AgCoI4 (C2, monoclinic); PET-OMat-S (machine-learned potential); cell volume per atom: 41 Å3/atom
Ca2Ag2STeF2 (P4mm, tetragonal); r²SCAN+rVV10; frequency of the lowest Γ-point optical mode (negative values denote imaginary frequencies): 40.70 cm⁻¹
Hf3TiBi2As2 (P-3m1, trigonal), P-3m1 configuration, 0% heteroatomic pairs; DFT-HSE06; theoretical Eg: 0.0 eV
Y2Cu4Bi5 (I4/mmm, tetragonal); DFT (LDA) (remark: doubtful: it includes the strain energy of another functional's geometry); E_f: -0.2 eV per atom
YScInN3 (Imm2, orthorhombic); DFT-HSE06; theoretical Eg: 2.3 eV
Sr2AuAl (R3m); DFT (LDA); cell volume per atom: 33 Å3/atom
B2AsN (P-4m2); GFN1-xTB (tight binding); cell volume per atom: 9 Å3/atom
KBaHgBi (F-43m); DFT-PBEsol; theoretical Eg: 0.6 eV
C10H10I4N2Pt (C2/m, monoclinic); rVV10; E_f: -0.2 eV per atom
NbIrCo2 (Amm2), -2% uniaxial strain along [010]; DFT-r2SCAN; cell volume per atom: 13 Å3/atom
Sr2Ca3Pt2 (C2/m, monoclinic); DFT-HSE06; E_f: -0.6 eV per atom
Sc3NbMn4 (Pmmm); DFT-PBEsol; density: 6.118 g/cm^3; mean nearest-neighbour distance: 2.634 angstrom; unit cell dimension a: 3.090 angstrom; lattice parameter b: 4.436 angstrom; lattice parameter c: 8.860 angstrom; average distance from the Sc site to its first coordination shell: 2.863 angstrom